Calculated properties

HSE06 hybrid DFT gives neutral Pd on the P site in orthorhombic ScPdP [#62] (24 atoms/cell) a theoretical HOMO-LUMO energy gap ΔE_HL of 0.000 eV.

r2SCAN+D3(BJ) gives stannite Cu2HgSnSe4 [I-42m] a theoretical HOMO-LUMO energy gap ΔE_HL of 0.000 eV.

DFT (PBEsol) gives a Cd substitutional on Hg in wurtzite-stannite Ag2HgSnSe4 (on 1 of 4 sublattice sites) a theoretical HOMO-LUMO energy gap ΔE_HL of 0.000 eV.

r2SCAN0 predicts that a neutral S vacancy in rhombohedral CsBiSTe [#160] (28 atoms/cell) has a theoretical HOMO-LUMO energy gap ΔE_HL of 1.805 eV.